| Crystal | Symmetry | System | Functional | Remark | Log10 of the equilibrium pairing constant (the pairs' concentration over the product of the lone atoms', all per host atom, in dilute solution at 100 °C) | Log10 of the equilibrium pairing constant (the pairs' concentration over the product of the lone atoms', all per host atom, in dilute solution at 400 °C) |
|---|---|---|---|---|---|---|
| CuAl2 (copper dialuminide) | I4/mcm | pair of substitutional tungsten (replacing aluminum) and interstitial oxygen atoms, modelled in a 96-site supercell of the θ phase | r2SCAN | not checked against measurements; the interaction reaches far, so further shells and periodic images may matter; only an order of magnitude, with no vibrational entropy | 3.6 | 2.4 |